DFT results

1. single zirconium adatom at a close-packed step of W(110): PBEsol energy change on moving from the terrace to the foot of the step -0.921 eV
2. isolated Nb adatom at the B-type step (triangular microfacet) on Cu(111): r²SCAN+rVV10 (remark: the adatom is metastable, as it's lower once it enters or rearranges the surface; functionals disagree on its spin) energy change on moving from the terrace to the foot of the step -1.033 eV
3. single niobium adatom at a close-packed step of V(110): PBEsol energy change on moving from the terrace to the foot of the step -1.178 eV
4. isolated Bi adatom at the B-type step (triangular microfacet) on Zn(0001): r²SCAN+rVV10 (remark: the adatom is metastable, as it's lower once it enters or rearranges the surface) energy change on moving from the terrace to the foot of the step -0.810 eV
5. a single Au adatom at a B step (with a triangular microfacet) of Mg(0001): PBEsol (remark: the adatom is metastable, as it's lower once it enters or rearranges the surface) energy change on moving from the terrace to the foot of the step -0.850 eV
6. single tungsten adatom at an A-type step, with its square microfacet, on Rh(111): r²SCAN+rVV10 (remark: the adatom is metastable, as it's lower once it enters or rearranges the surface; the slab's magnetism may be an artefact) energy change on moving from the terrace to the foot of the step -1.374 eV
7. a single Sn adatom at an A step (with a square microfacet) of Re(0001): PBEsol energy change on moving from the terrace to the foot of the step -1.123 eV
8. isolated Mg adatom at the B-type step (triangular microfacet) on Ru(0001): PBEsol energy change on moving from the terrace to the foot of the step -0.463 eV
9. a single Mg adatom at an A step (with a square microfacet) of Hf(0001): RPBE (remark: the slab's magnetism may be an artefact) energy change on moving from the terrace to the foot of the step -0.326 eV
10. a single Cr adatom at a close-packed step of Al(100): RPBE energy change on moving from the terrace to the foot of the step -0.326 eV
11. single silver adatom at a close-packed step of Au(100): r²SCAN+rVV10 energy change on moving from the terrace to the foot of the step -0.236 eV
12. isolated W adatom at the B-type step (triangular microfacet) on Zr(0001): RPBE (remark: the adatom is metastable, as it's lower once it enters or rearranges the surface; the program warned about an electronic state; the slab's magnetism may be an artefact) energy change on moving from the terrace to the foot of the step -1.359 eV